Simulation summary

compound; symmetry; system; theory; remark; result
the transition state of the gas-phase ligand exchange SiHCl2CH3 + Al(CH3)3 → SiHCl(CH3)2 + Al(CH3)2Cl; -; singlet path; ωB97X-D3(BJ); -; "imaginary frequency ν‡ (absolute value) 168 cm⁻¹; Si–Al distance for the extra bond between the two reactants 2.81 angstrom; MBO(Si–Al) for the additional bond between reactants 1 and 2 0.15; sum of Hirshfeld charges on the atoms of the first reactant -0.06 e"
amorphous gallium-zinc oxide (1:2 Ga:Zn); -; "O atom (bonded to 1 Ga and 2 Zn; to 1 Ga and 3 Zn without the defect; 2.11 Å from the defect) at an O vacancy (charge +2; the missing O was bonded to 1 Ga and 3 Zn; nearest metals Zn at 2.1 Å, Ga at 2.3 Å, Zn at 2.5 Å, Zn at 2.7 Å and Zn at 2.9 Å)"; r2SCAN meta-GGA; "such values missed their lab check; a learned potential made the glass; includes a lasting rearrangement of the glass; the sign means little, as η is near 1"; "NQCC C_Q for ¹⁷O -3.44 MHz; electric field gradient asymmetry parameter 0.99"
amorphous indium-gallium oxide (1:5 In:Ga); -; "O atom (bonded to 3 Ga; 3.15 Å from the defect) at an O vacancy with two H 3.9 and 4.1 Å away (charge 0; as two H on metals; the missing O was bonded to 3 Ga; the metals nearest to the vacant site are Ga at 2.1 Å, Ga at 2.1 Å, Ga at 2.8 Å, Ga at 2.9 Å and Ga at 2.9 Å)"; LAK on r2SCAN geometries; "such values missed their lab check; a learned potential made the glass; includes a lasting rearrangement of the glass"; NQCC C_Q for ¹⁷O 4.67 MHz
initially bare monoclinic HfO2(-111), after adding 10.7 HF per nm²; -; one impact of a neutral 50 eV Ar atom, θ = 0° from the surface normal, impact parameter b = 1.26 Å (H, depth 0.3 Å) and 1.79 Å (F, depth 0.2 Å), T_slab = 0 K, depth = 0 at the topmost host atom, negative above; r2SCAN molecular dynamics; "the total energy wasn't well conserved; one trajectory, not a mean"; "projectile kinetic energy at 26.6 fs 25.90 eV; projectile kinetic energy at 27.8 fs 22.71 eV; projectile kinetic energy at 47.2 fs 4.15 eV; projectile kinetic energy at 75 fs 6.18 eV; projectile kinetic energy at 107.6 fs 6.67 eV; projectile kinetic energy at 129.6 fs 6.64 eV"
conversion of adsorbed Mo((CH3)3CN)2(N(CH3)2)2 into Mo((CH3)3CN)2(CH3NCH2)(N(CH3)2)* plus adsorbed H on Mo(321), CO precoverage 5.4 nm⁻²; -; supercell area of 1.67 nm²; RPBE//rev-vdW-DF2; the barrier may be far too high, as the path may not begin at the reactant's lowest pose; TS energy vs. gas-phase reactant 2.72 eV
CHOH* on PhEt-covered Ru(10-15) (1.8 PhEt nm⁻²); -; 1.69 nm² cell, PhEt: ethylbenzene; rev-vdW-DF2; "this method missed its lab check on clean surfaces; the clean surface's cell may differ in width"; ΔΔE_ads vs. clean surface (positive = weaker binding) 0.04 eV
zinc blende GaAs; F-43m, no. 216; Mg_Ga-O_As pair, charge 0, Cs symmetry, local vibrational mode: the 3rd highest of 4, shared by the defect's Mg and O; r2SCAN meta-GGA; -; "ν_harm(¹⁸O) − ν_harm(¹⁶O) for isotopic substitution of the defect O -4.7 cm⁻¹; harmonic isotopic frequency shift on replacing ²⁴Mg with ²⁶Mg at the defect's Mg site -5.3 cm⁻¹"
AbbA BccB-stacked parallel GaS bilayer; -; under 1 GPa of vertical compressive stress, atomic planes lettered upward, capitals mark anions; HSE06 on r2SCAN+rVV10 geometries; not checked against measurements; difference in mean electrostatic potential at the atomic sites (upper layer minus lower) -11.2 mV
elementary step SiH2CH3* → CH3* + SiH2* over (Ni,Si)-terminated NiSi(010) indexed with b < a < c; -; -; optB88-vdW//rev-vdW-DF2; "not checked against measurements; a bond is so stretched that an adsorbate may be little more than its pieces"; ΔE of reaction with adsorbates at infinite separation -0.53 eV
formation of W(s), C6H6(g) and 3 C2H4(g) from W(C6H6)2(g) and 3 H2(g); -; -; RPBE//rev-vdW-DF2; this method missed its lab check, putting depositions too far uphill; "ΔE_rxn (electronic) -2.60 eV; free energy of reaction, ΔG_r, at 200 °C and a partial pressure of 1 bar for each gas -2.81 eV; free energy of reaction, ΔG_r, at 300 °C and a partial pressure of 1 bar for each gas -2.94 eV; free energy of reaction, ΔG_r, at 400 °C and a partial pressure of 1 bar for each gas -3.06 eV"
perovskite CaTiO3 with 2 K for Ca and 1 O vacancy in 8 formula units; -; lowest arrangement found, stress-free, space group Pm, pseudocubic axes a ≤ b ≤ c; PBEsol on r2SCAN+rVV10 geometries; this method missed its lab check; "a-axis high-frequency permittivity ε_∞ 5.94; ε_∞ (E ∥ b) 6.07; high-frequency relative permittivity parallel to the c axis 5.93"
sphalerite (ZnS); -; Sr_Zn, μ_i = μ_i(pure element) for every species; r2SCAN with HSE06 band edges; "not converged with the cell's size; not checked against measurements"; "defect formation energy at mid-gap -0.81 eV; equilibrium charge state for a mid-gap Fermi level 0.00 e"
clean Ge(001)-2×1; -; "reaction SiH2Cl2(g) → SiHCl2* + H* (dissociative adsorption; SiHCl2 goes to the B atom and H to the Ge atom) at the two atoms of one dimer (bare Ge and bare B), 2.56 nm² cell"; r2SCAN+rVV10; the saddle covers only a later part of the step; "TS distance between the Si and B atoms that become bonded 2.13 angstrom; TS distance between the H and Ge atoms that become bonded 2.47 angstrom; d(Si–H) at the TS (bond cleaved) 1.72 angstrom; lower bound on the TS imaginary frequency 362 cm⁻¹"
a-InGaZnO4 (cooling rate 3 K/ps); -; "O atom (of those within 4 Å) whose 1s level changes most at an O vacancy holding one H (charge -1; with two electrons trapped on metals)"; HSE06 ΔSCF on r2SCAN geometries; "not checked against measurements; a learned potential made the glass; some sites may ionize in a larger cell; some sites include a lasting rearrangement of the glass; most sites are probably less stable than at charge +1"; 1σ scatter in ΔE_B(O 1s) over 29 sites 0.38 eV
Si2N2O; Cmc21, no. 36; Co_Si, charge -1, spin 2, about C1 symmetry, nucleus: Co with 1 O at 1.79 Å and 3 N at 1.88 Å, part of the defect and with the most spin; HSE06 hybrid DFT; "transition-metal guests' couplings missed their lab check; the orbital term is left out, and may be large"; "smallest-magnitude principal value of the ⁵⁹Co hyperfine tensor -59.1 MHz; intermediate-magnitude principal value of the ⁵⁹Co hyperfine tensor -143 MHz; principal value of A(⁵⁹Co) with the largest absolute value -210 MHz; cobalt-59 Fermi contact coupling due to core polarisation -191 MHz"
zinc blende InSb; -; Bi_Sb; DD-RSH-CAM; this method missed its lab check; single stable charge state of the dopant 0.00 e
aqueous conversion of [Ti(C3H2O4)2(OH)2]²⁻ (octahedral, singlet, ligand bound by 4 carboxyl O) to [TiO(C3H2O4)2]²⁻ (square pyramidal, singlet, ligand bound by 4 carboxyl O); -; "balanced by liquid water; ligand, in any protonation state: malonate"; LC-ωPBE-D3(BJ)/SMD//B3LYP-D4 with no outer waters; not checked against measurements; Gibbs energy change under standard-state conditions at 25 °C -7.6 kJ/mol
Pca2₁ ZrO2 with 6.25% Mg on cation sites, compensated by vacancies on 3.12% of O sites; -; (111) epitaxial film, biaxial strain of 0%, alloy modelled by one Zr30Mg2O62 SQS, spatially uniform switching where the spacer layers turn polar and the polar layers turn into spacers; DFT (PBEsol); not checked against measurements; "polarization reversal barrier 29.7 meV per formula unit; energy of the switched state relative to the initial state, with the dopant sites unchanged 26.1 meV per formula unit; spontaneous polarization P_s (half the switched charge along c) 44.2 μC/cm²"
clean InP(111)A-2×2; -; "reaction H2O(g) → OH* + H* (dissociative adsorption; OH goes to the In atom and H to the P atom) at two bonded surface atoms (bare In and bare P), 1.80 nm² cell"; r2SCAN+rVV10; not checked against measurements; "adsorption energy of the reactant before it reacts (negative values mean binding) -0.56 eV; overall reaction energy, from the separated reactants to the product -0.33 eV"
polar orthorhombic (Pca21) Hf0.5Zr0.5O2 with Sn on 6.25% of the cation sites; -; (111) film, in-plane biaxial strain -2%, a single quasi-random Hf15Zr15Sn2O64 configuration, best (lowest) unconstrained path found for reversing P in 32 f.u.; r2SCAN+rVV10; not checked against measurements; polarization reversal barrier 26.7 meV per formula unit
wurtzite AlN; -; Si_Al-v_Al pair, charge +1, C1 symmetry, atom: the defect's Si, with 4 N as neighbours; r2SCAN meta-GGA; the ground state's spin is unsure; "ω_E (stiffest axis, all other atoms clamped) 568 cm⁻¹; ν̃_E (intermediate-stiffness axis, all other atoms fixed) 537 cm⁻¹; lowest vibrational wavenumber from the single-atom partial Hessian (all other atoms frozen) 522 cm⁻¹"
N_O substitutional defect near the Al2O3/GaN(0001) interface; -; 1.1 Å into the amorphous Al2O3 from interface 1, the Ga face, (0001), of GaN against Al2O3, at a site bonded to 2 Al + 1 Ga, Fermi level at the VBM of GaN, against N2 molecules and O2 molecules; HSE06 hybrid DFT; "one site in one model; includes a wider rearrangement of the stack; not checked against measurements"; formation energy of the +4 charge state 4.38 eV
Zr; P63/mmc, no. 194; Zn_Zr; PBEsol on r2SCAN geometries; not checked against measurements; dissolution energy of Zn, referenced to bulk Zn -0.22 eV
amorphous SiO2 surface at a coverage of 4.1 OH per nm²; -; "N atom (in a molecule with no bond to the surface; bonded to 2 H and C; accepting an H bond from O, donating an H bond to O) of intact adsorbed MeNH2, surface concentration Γ = 0.69 nm⁻²"; r2SCAN+rVV10; "one small patch, and a learned potential made the glass; the surface is metastable, as it has a lower form"; "N–H bond length 1.02 angstrom; N–C bond length 1.47 angstrom; accepted H-bond length (H···acceptor, O donor) 1.47 angstrom; H···O distance of the donated hydrogen bond 2.08 angstrom; z − z(top heavy atom of the adsorbate-free surface) -0.5 angstrom"
amorphous gallium-zinc oxide (1:1 Ga:Zn); -; "O atom (bonded to 2 Ga and 2 Zn; 3.64 Å from the defect) at interstitial H (charge -1; as H on metal; nearest metals Zn at 1.6 Å, Zn at 1.8 Å, Ga at 2.9 Å, Zn at 3.2 Å and Zn at 3.3 Å)"; r2SCAN meta-GGA; "such values missed their lab check; a learned potential made the glass; usually not the lowest form at this charge; the sign means little, as η is near 1"; "NQCC C_Q for ¹⁷O -2.49 MHz; electric field gradient asymmetry parameter 0.95"
ZrO2; P42/nmc; Fe on Zr's site; r2SCAN meta-GGA; this charge state isn't settled; "d_NN(Fe–O) at q = +6 1.67 angstrom; off-center displacement of Fe (charge state +6) 0.85 angstrom; d_NN(Fe–O) at q = +5 1.76 angstrom; off-center displacement of Fe (charge state +5) 0.73 angstrom; d_NN(Fe–O) at q = +3 1.79 angstrom; off-center displacement of Fe (charge state +3) 0.69 angstrom"
TaN; P-62m, no. 189; B_i migration, at the energy minimum B displaces one N atom and sits on its lattice site; r2SCAN+rVV10 on rescaled r2SCAN geometries; not checked against measurements; "activation barrier for 3D migration neglecting zero-point vibrational energy 3.45 eV; energy barrier to diffusion in 3D with zero-point vibrational energy from r2SCAN 3.46 eV"
SiGe (F-43m) with V on 1.56% of the Si sites (3.7×10²⁰ cm⁻³); -; ordered alloy, periodic array of neutral dopants, at the undoped r2SCAN lattice, no spin-orbit coupling; LAK on r2SCAN geometries; not checked against measurements; "spin magnetic moment per dopant atom 2.48 μ_B; local magnetization on V 2.11 μ_B; magnetic moment μ_NN on the neighbors of V -0.15 μ_B"
amorphous Si3N4 with 4.3 NH2 and 4.3 NH per nm²; -; "etch step (*N)2Si(OH)2 + H2O(g) + H2O(g) → (*N)Si(OH)3 + *NH + H2O(g) (H2O breaking the Si-N back bond, with a second H2O as the proton's relay; once the site has reacted with 1 H2O), at the Si that starts bonded to O at 1.65, O at 1.66, N at 1.74 and N at 1.74 Å, whose 1.74 Å bond breaks, 1.16 nm² cell"; HSE06-D3(BJ)//r2SCAN+rVV10; "not checked against measurements; its edge-sharing tetrahedra may be unusually reactive; one patch of a glass that a learned potential made; one site of one small amorphous model; the surface is metastable, as it has a lower form"; "energy of reaction for infinitely separated reactants and products -0.23 eV; adsorbed product complex energy with respect to the isolated reactants -0.56 eV"
Si2Cl6 adsorbed on Si-terminated CoSi2(111) precovered with 3.4 (Cp) per nm²; -; supercell area of 1.49 nm²; RPBE//rev-vdW-DF2; "the same calculation in rev-vdW-DF2 missed its lab check on clean surfaces; the search may have missed a lower arrangement of the layer; the clean surface's cell may differ in width"; ΔΔE_ads vs. clean surface (positive = weaker binding) 0.20 eV
Zn2SnO4 (P4122) with Ta on 25% of the Sn sites (3.1×10²¹ cm⁻³); -; periodic array of neutral dopants, at the undoped r2SCAN lattice, no spin-orbit coupling; HSE06 on r2SCAN geometries; not checked against measurements; "shift caused by doping in the lowest of the levels split from the top of the valence band -0.335 eV; SW of the lowest VBM sublevel 21 %; doping-induced shift of the second-lowest sublevel of the split valence band edge -0.118 eV; VBM spectral weight (second split component from the bottom) 53 %; shift on doping of the third-lowest level of the split valence band edge 0.090 eV; spectral weight of the third-lowest VBM-derived level 20 %"
the reaction Mo(NH2)Cl5* + H* → Mo(NH2)Cl4* + HCl* on Mo/N-terminated β-Mo2N(001); -; -; harmonic transition-state theory on optB88-vdW//rev-vdW-DF2; "the same calculation in rev-vdW-DF2 missed its lab check on barriers; a much lower path may exist; only an estimate, as no saddle converged"; "log10 k_fwd (s⁻¹ per site, unit coverages) at 200 °C -2.4; log10 k_fwd (s⁻¹ per site, unit coverages) at 300 °C 0.2; log10 k_fwd (s⁻¹ per site, unit coverages) at 400 °C 2.0; log10 k_b (s⁻¹ per site, unit coverages) at 300 °C -8.8"